formula & symmetry & functional & harmonic average of the effective mass of holes over crystal directions [m₀] & modulus of rigidity (Hill average) [GPa] & VRH-averaged elastic modulus E [GPa] & νH & longitudinal acoustic velocity (polycrystalline average) [km/s] \\
\hline
Be₂HgZnTe₄ & Cm, monoclinic & PBEsol & 0.225 & 25.46 & 65.57 & 0.288 & 3.697 \\